Simulation summary

Calculations on the (10-14) surface plane of ordered Ba0.5Sr0.5Te0.5Se0.5 (space group R3m) (outermost layer SrTe, subsurface BaSe, from the bulk band edges) with hybrid DFT (HSE06) yield a valence band maximum below the vacuum level of 4.76 eV. Calculations on the (110) surface plane of iridium(IV) fluoride (space group Fdd2) (outermost layer half a plane of F, subsurface half a plane of F and F, from the bulk band edges) with DFT (r2SCAN) yield a valence band maximum below the vacuum level of 7.82 eV. Calculations on the (001) surface plane of barium triselenide (space group P-421m) (outermost layer 2 Se, subsurface Se, from the bulk band edges) with hybrid DFT (HSE06) yield a valence band maximum below the vacuum level of 6.46 eV. With r2SCAN+rVV10, we obtain for the (10-14) surface of SbSiTe3 (space group R-3) (ending in Te over Te, Sb and Si, from the bulk band edges) a valence band maximum below the vacuum level of 4.83 eV. With DFT (r2SCAN), we obtain for the (110) surface of HfTiO4 (space group I41md) (ending in 2 O over HfTi, from the bulk band edges) a valence band maximum below the vacuum level of 7.64 eV. Calculations on the (011) surface of Ag2W2O7 (space group P-1) (ending in Ag over O, from the bulk band edges) with DFT (r2SCAN) yield a valence band maximum below the vacuum level of 5.50 eV. With hybrid DFT (HSE06), we obtain for the (110) surface of Cs2GeCl6 (space group Fm-3m) (ending in 2 Cl over Cs2GeCl2, from the bulk band edges) a valence band maximum below the vacuum level of 8.00 eV. Calculations on the (100) surface plane of Ruddlesden–Popper BaLa2In2O7 (outermost layer half a plane of O, subsurface 2 O, from the bulk band edges) with hybrid DFT (HSE06) yield a valence band maximum below the vacuum level of 6.63 eV. Calculations on the (10-1) surface plane of triclinic dimagnesium diborate (outermost layer O, subsurface Mg, from the bulk band edges) with DFT (r2SCAN) yield a valence band maximum below the vacuum level of 6.57 eV. Calculations on the (210) surface plane of sillimanite (Al2SiO5) (space group Pnma) (outermost layer half a plane of AlO, subsurface half a plane of O, half a plane of O, half a plane of SiO2, half a plane of Al, half a plane of SiO2, half a plane of O, half a plane of O, AlO, Al, half a plane of AlO and O, from the bulk band edges) with hybrid DFT (HSE06) yield a valence band maximum below the vacuum level of 8.85 eV. Calculations on the (100) surface of Sr4SnSe5 (space group I4) (ending in half a plane of SnSe over SrSe, from the bulk band edges) with hybrid DFT (HSE06) yield a valence band maximum below the vacuum level of 4.56 eV. With DFT (r2SCAN), we obtain for the (011) surface plane of PdU2S4 (space group Fdd2) (outermost layer S, subsurface S and U, from the bulk band edges) a valence band maximum below the vacuum level of 4.95 eV. With hybrid DFT (HSE06), we obtain for the (101) surface plane of AgCd2GaSe4 (space group I-42m) (outermost layer half a plane of Ag, subsurface Se, from the bulk band edges) a valence band maximum below the vacuum level of 6.05 eV. Calculations on the (0001) surface of SrMoF6 (space group R-3) (ending in 3 F over Mo, from the bulk band edges) with r2SCAN+U yield a valence band maximum below the vacuum level of 7.79 eV. Calculations on the (100) surface plane of sodium aluminum iodide (space group Pnma) (outermost layer 2 I, subsurface Na, from the bulk band edges) with hybrid DFT (HSE06) yield a valence band maximum below the vacuum level of 6.84 eV. Calculations on the (10-10) surface plane of 10H-carborundum (space group P3m1) (outermost layer SiC (out of Si3C3), subsurface Si3C3, from the bulk band edges) with hybrid DFT (HSE06) yield a valence band maximum below the vacuum level of 6.21 eV. As measured, SiC (phase not stated) has an ionisation energy of 6.46 eV (p-type; sum of electron affinity and band gap).